Be$_{2}$Zn$_{2}$STe$_{3}$ in Pmm2, No. 25, under an applied pressure of 1 GPa | mBJ | strong-absorption onset (α = 10 μm⁻¹): 3.628 eV | R at 589 nm: 21.24 % | refractive index at 589 nm: 2.710 | 589 nm extinction coefficient: 0.000 | refractive index at 193 nm: 2.196 | 193 nm extinction coefficient: 2.356
AlBr$_{2}$I in C2/m, No. 12 | rev-vdW-DF2 | Hill-averaged shear modulus G$_{H}$: 10.65 GPa | isotropic Young's modulus in the Voigt–Reuss–Hill (VRH) scheme: 27.04 GPa | ν$_{H}$: 0.269
MgZrNi4 in F-43m | EAM (force field) | Hill-averaged shear modulus G$_{H}$: 57.67 GPa | isotropic Young's modulus in the Voigt–Reuss–Hill (VRH) scheme: 152.6 GPa | stiffness matrix element C11: 201.8 GPa | stiffness matrix element C12: 115.2 GPa | stiffness matrix element C44: 69.82 GPa | ν$_{H}$: 0.323
AgCuCl6 in P312 | PET-MAD-S 1.6 (machine-learned potential) | formation energy: -0.3 eV atom⁻¹